- Sn3Pb3O8 (Pm): r2SCAN median energy of the optical transitions 4.851 eV, energy of mixing from Pb3O4 and Sn3O4 in the Pbam structure 178.8 meV/atom